Simulation summary

r2SCAN+rVV10 gives an O atom (in a molecule with no bond to the surface; bonded to C and Si; accepting an H bond from O) of intact adsorbed SiMe3(OEt) on amorphous SiO2 with 4.1 OH per nm² (coverage 0.69 per nm²) (remark: one small patch, and a learned potential made the glass; the surface is metastable, as it has a lower form) a bond length d(O-C) of 1.44 Å, a bond length d(O-Si) of 1.69 Å, an acceptor···H separation in the H bond accepted from O–H of 1.72 Å and a perpendicular height above the outermost heavy atom of the adsorbate-free substrate of 0.5 Å.